Formula	Space group	System	Theory	Remark	Result
cubic HfN (hafnium mononitride)	Fm-3m	vanadium hopping between interstitial positions	r2SCAN	-	QTAIM (Bader) net atomic charge of V at the saddle point 0.91 e; μ(V) at the transition state 0 Bohr magnetons; transition-state relaxation volume 19.3 Å3; closest V-N contact in the saddle-point configuration 1.80 Å; closest V-Hf contact in the saddle-point configuration 2.27 Å
additional vanadium atom in the amorphous Ni55W45 matrix	-	seeded in the largest open-volume sites and relaxed, site-averaged	r2SCAN	a learned potential made the glass	net atomic charge of V at its resting site from Bader analysis 0.95 e; atoms-in-molecules (AIM) volume of V at its stable site 10.0 Å3; local moment on the V atom at its resting site 0.2 Bohr magnetons; first-neighbour distance of the V atom at its local energy minimum 2.42 Å
cubic NiSi2 (nickel disilicide)	Fm-3m	vanadium at the silicon position	r2SCAN	-	Bader charge on V 1.05 e; local magnetic moment on V 2.00 Bohr magnetons; relaxation volume ΔV_rel 0.6 Å3; closest V-Ni contact 2.46 Å; closest V-Si contact 2.64 Å
an extra V atom in amorphous Ru50Ti50	-	relaxed from the largest voids, mean over sites	r2SCAN	a learned potential made the glass	net atomic charge of V at its resting site from Bader analysis 0.66 e; atoms-in-molecules (AIM) volume of V at its stable site 11.6 Å3; local moment on the V atom at its resting site 0 Bohr magnetons; first-neighbour distance of the V atom at its local energy minimum 2.36 Å